First-principles data

Al2ZnTi (P4/mmm, tetragonal) by DFT-r2SCAN -> zz component of the Ti electric-field-gradient tensor in its principal axis system -0.08 ×10²¹ V/m², Ti-site field-gradient asymmetry parameter 0.00, magnitude of the Ti quadrupole coupling constant 0.496 MHz, frequency of the uppermost Ti NQR line 0.106 MHz, zz component of the Zn electric-field-gradient tensor in its principal axis system 4.13 ×10²¹ V/m², Zn-site field-gradient asymmetry parameter 0.00
Sr2ZnRhO6 (I4/m) by DFT-r2SCAN -> zz component of the Sr electric-field-gradient tensor in its principal axis system -4.12 ×10²¹ V/m², Sr-site field-gradient asymmetry parameter 0.00, magnitude of the Sr quadrupole coupling constant 30.3 MHz, frequency of the uppermost Sr NQR line 5.06 MHz, zz component of the Zn electric-field-gradient tensor in its principal axis system 1.38 ×10²¹ V/m², Zn-site field-gradient asymmetry parameter 0.00
MgSnP2 (I-42d) by DFT-r2SCAN -> zz component of the P electric-field-gradient tensor in its principal axis system -8.66 ×10²¹ V/m², P-site field-gradient asymmetry parameter 0.75
Rb2K3PuO6 (C2/m) by r²SCAN+U -> zz component of the Rb electric-field-gradient tensor in its principal axis system 9.93 ×10²¹ V/m², Rb-site field-gradient asymmetry parameter 0.12, magnitude of the Rb quadrupole coupling constant 32.1 MHz, frequency of the uppermost Rb NQR line 16.1 MHz
MgAg2GeS4 (Pmn21, orthorhombic) by DFT-r2SCAN -> zz component of the Ag electric-field-gradient tensor in its principal axis system 4.32 ×10²¹ V/m², Ag-site field-gradient asymmetry parameter 0.96, zz component of the Mg electric-field-gradient tensor in its principal axis system 0.45 ×10²¹ V/m², Mg-site field-gradient asymmetry parameter 0.12, magnitude of the Mg quadrupole coupling constant 2.18 MHz, frequency of the uppermost Mg NQR line 0.651 MHz
Co4YGe6 (I-42m, tetragonal) by DFT-r2SCAN -> zz component of the Y electric-field-gradient tensor in its principal axis system 9.99 ×10²¹ V/m², Y-site field-gradient asymmetry parameter 0.00, zz component of the Co electric-field-gradient tensor in its principal axis system -3.42 ×10²¹ V/m², Co-site field-gradient asymmetry parameter 0.13, magnitude of the Co quadrupole coupling constant 34.7 MHz, frequency of the uppermost Co NQR line 7.42 MHz
RhSi3P3 (P1, triclinic) by DFT-r2SCAN -> zz component of the Rh electric-field-gradient tensor in its principal axis system 6.17 ×10²¹ V/m², Rh-site field-gradient asymmetry parameter 0.61
Ag2Pd5La5 (C2/m, monoclinic) by DFT-r2SCAN -> zz component of the Ag electric-field-gradient tensor in its principal axis system 11.9 ×10²¹ V/m², Ag-site field-gradient asymmetry parameter 0.71